First-principles data

Task: estimate the r²SCAN+rVV10 result for Mo2CrS2Se4 in P3m1 (-1% biaxial strain in the (0001) plane) (remark: not the ground state; doubtful).
Answer: energy relative to the unstrained cell 2.775 meV/atom and mean in-plane stress, positive in tension -2.253 GPa